DFT results

Calculations on CoPdPt2 (space group R-3m) with r2SCAN meta-GGA yield a Fermi-level DOS including spin-orbit effects of 0.84 per eV per atom.

Calculations on Ti5MoN6 (space group C2/m) with r2SCAN meta-GGA yield an elastic modulus c11 of 538 GPa, an elastic modulus c12 of 187 GPa, an elastic modulus c13 of 201 GPa, an elastic modulus c22 of 517 GPa, an elastic modulus c23 of 211 GPa and an elastic modulus c33 of 509 GPa.

Calculations on hexagonal F5 Li5 Mn1 O1 (space group P-6m2, no. 187) with r²SCAN+U shifted to the HSE06 gap yield an E_onset (direct absorption, α = 1/μm) of 3.84 eV, a computed absorption onset relative to the band gap of 0.27 eV, an E_onset (direct absorption, α = 10/μm) of 6.23 eV, a direct optical absorption coefficient α at λ = 589 nm of 0.00 per μm and a theoretical maximum power conversion efficiency of a 0.5 μm thick solar cell from direct absorption of 0.2 %.

Calculations on Cs2Sn2O3 (space group Pnma) with r²SCAN+rVV10 yield a Pugh ratio (K/G) of 1.61, a longitudinal wave speed c_L of 2.51 km/s, a transverse sound velocity of 1.46 km/s, an average sound velocity of 1.62 km/s, a Debye temperature of 163 K and a minimum lattice thermal conductivity κ_min of 0.34 W m⁻¹ K⁻¹.

Calculations on orthorhombic F8 Np2 O1 (space group Immm, no. 71) with r²SCAN+rVV10 yield an E(VB) − E(VB−1) in the spin channel of the valence-band maximum of 0.00 eV.

Calculations on orthorhombic Ga9 Ir3 Sc2 (space group Cmcm, no. 63) with r2SCAN meta-GGA yield an average QTAIM charge of Sc of 1.55 e, an average QTAIM charge of Ir of -1.55 e and an average QTAIM charge of Ga of 0.17 e.

Calculations on hexagonal B8 Ta3 Ti1 (space group P6/mmm, no. 191) with r2SCAN meta-GGA yield an E_form of -0.80 eV per atom.

With r²SCAN+rVV10 shifted to the HSE06 gap, we obtain for monoclinic F3 In1 Sn1 (space group P21/m, no. 11) an index of refraction for 589 nm light polarized perpendicular to the bc-plane of 2.10, a n (E ∥ c, λ = 589 nm) of 2.20 and a n (E ∥ b, λ = 589 nm) of 2.81.

Calculations on triclinic Br3 F6 V1 (space group P-1, no. 2) with r²SCAN+rVV10 yield an average QTAIM charge of V of 2.62 e, an average QTAIM charge of Br of 0.28 e and an average QTAIM charge of F of -0.58 e.

Calculations on orthorhombic Ca2 Nb2 O7 (space group Cmc21, no. 36) with HSE06 hybrid DFT yield a computed smallest direct band-gap energy E_g,dir of 4.70 eV and a computed E_g (with SOC) of 4.47 eV. When Ca2 Nb2 O7 (phase not stated) is measured, the band gap is 4.3 eV (powder).

Calculations on monoclinic La2 Ru1 Zn1 (space group P21/m, no. 11) with r2SCAN meta-GGA yield a reflectance (λ = 450 nm) of 60 %, a reflectance (λ = 550 nm) of 59 %, a reflectance (λ = 633 nm) of 58 % and a reflectance (λ = 650 nm) of 58 %.

Calculations on monoclinic Cd1 Np1 O6 V1 (space group C2/c, no. 15) with r²SCAN+U yield a magnitude of m_s(Np) with SOC of 1.48 μB.

Calculations on tetragonal Fe1 O6 Sr2 V1 (space group P4/mmm, no. 123) with r²SCAN+U yield a rigidity modulus of 102 GPa, an E-modulus of 254 GPa, a ν of 0.25, a ρ of 5.39 g cm⁻³, a modulus of hydrostatic compression of 166 GPa and a Ranganathan–Ostoja-Starzewski anisotropy index of 0.03.

Calculations on RbNa2CeCl6 (space group R3) with r²SCAN+U yield an energy above the hull (EAH) of 40 meV atom⁻¹ and a ρ of 2.69 g cm⁻³.

With r²SCAN+U, we obtain for maricite-type NaFePO4 a Pugh ratio (K/G) of 2.03, a longitudinal wave speed c_L of 6.50 km/s, a transverse sound velocity of 3.55 km/s, an average sound velocity of 3.96 km/s, a Debye temperature of 528 K and a minimum lattice thermal conductivity κ_min of 1.5 W m⁻¹ K⁻¹.

Calculations on rhombohedral Au4 Ba1 Ca2 Y1 (space group R-3m, no. 166) with r2SCAN meta-GGA yield a DOS at E_F of 0.60 per eV per atom.

With r2SCAN meta-GGA, we obtain for orthorhombic Ag2 F11 La1 (space group Ibam, no. 72) an average QTAIM charge of Ag of 1.66 e, an average QTAIM charge of La of 2.46 e and an average QTAIM charge of F of -0.52 e.

With r²SCAN+U, we obtain for monoclinic F6 Mn2 Sn1 (space group C2/m, no. 12) a m*_DOS (electrons) of 2.1 m_e, an effective density of states for electrons at room temperature of 7.4e+19 per cm³, a splitting between the lowest CB and the next like-spin CB of 1.22 eV, a hole effective mass of 2.9 m_e, an effective hole mass for density of states calculations of 4.4 m_e and an effective density of states for holes at room temperature of 2.3e+20 per cm³.

Calculations on monoclinic Al2 Pa1 Re1 (space group P21/m, no. 11) with r2SCAN meta-GGA yield an interband imaginary permittivity ε″ at 0.5 eV of 41, an interband imaginary permittivity ε″ at 0.75 eV of 39, an interband imaginary permittivity ε″ at 1 eV of 38, an interband imaginary permittivity ε″ at 1.25 eV of 38, an interband imaginary permittivity ε″ at 1.5 eV of 31 and an interband imaginary permittivity ε″ at 2 eV of 29.

With r²SCAN+rVV10, we obtain for Tl5Rh2Cl12 (space group C2/m) a Rh–Cl nearest-neighbor distance of 2.33 Å and a Tl–Cl nearest-neighbor distance of 2.65 Å.

With r²SCAN+rVV10, we obtain for RbGe2SbCl8 (space group P-1) an average QTAIM charge of Rb of 0.88 e, an average QTAIM charge of Ge of 1.18 e, an average QTAIM charge of Sb of 1.69 e and an average QTAIM charge of Cl of -0.62 e.

With r2SCAN meta-GGA, we obtain for monoclinic Pt4 Ta1 Zr1 (space group C2/m, no. 12) a DOS at E_F of 0.28 per eV per atom.

With r2SCAN meta-GGA, we obtain for rhombohedral Co17 Th2 (space group R-3m, no. 166) a minimum Co–Co interatomic distance of 2.31 Å and a Th–Co nearest-neighbor distance of 3.01 Å.

With r²SCAN+rVV10, we obtain for orthorhombic Bi4 Mg1 Ni2 (space group Cmcm, no. 63) an elastic modulus c44 of 10.4 GPa, an elastic modulus c55 of 10.7 GPa and an elastic modulus c66 of 31.7 GPa.

Calculations on KCuHfF7 (space group Cmcm) with r²SCAN+U yield a maximum spin moment within an atomic sphere of 0.80 μB and a total energy of the lowest non-AM ordering minus that of the lowest AM ordering of -22 meV per magnetic atom.

With r2SCAN meta-GGA, we obtain for orthorhombic Ge1 Pd3 Sr4 (space group Pmm2, no. 25) a Pd–Ge nearest-neighbor distance of 2.51 Å, a minimum Pd–Pd interatomic distance of 2.77 Å, a Sr–Pd nearest-neighbor distance of 3.07 Å and a Sr–Ge nearest-neighbor distance of 3.13 Å.

Calculations on trigonal Au2 Ga2 Mg1 Y1 (space group P-3m1, no. 164) with r2SCAN meta-GGA yield a hyperbolic spectral bandwidth Δ(ħω) of 0.00 eV and an average interband dielectric loss factor ε″ over the 800–2500 nm band of 29.

Calculations on tetragonal Au1 Mn1 Zn1 (space group I4mm, no. 107) with r2SCAN meta-GGA yield a Mn magnetic moment of 4.18 μB and an Au magnetic moment of 0.11 μB.

With r²SCAN+U, we obtain for SrMn(PO4)2 (space group C2/m) a mean combined spin moment of each Mn atom and the polarization it induces of 3 μB.

With r²SCAN+rVV10, we obtain for orthorhombic Ba2 Mn1 Np1 S5 (space group Cmc21, no. 36) a conduction-band effective mass of 11.00 m_e.

With r2SCAN meta-GGA, we obtain for triclinic Al2 Ni13 (space group P-1, no. 2) a spontaneous magnetization of 0.47 T and a spin polarization of the density of states at the Fermi level of -62 %.

Calculations on monoclinic H1 O7 Rb1 S2 (space group P21/c, no. 14) with r2SCAN meta-GGA yield an effective mass of holes in the b direction of 47 m_e.